{"formula": "InGa3Al2N6", "sg": "Cm", "case": "-3% biaxial strain in the (010) plane", "xc": "GGA-PBEsol", "orientationally averaged effective hole mass (harmonic average) [m0]": 0.612, "strain energy Es [meV per atom]": 23.75, "mean in-plane stress (negative in compression) [GPa]": -10.71}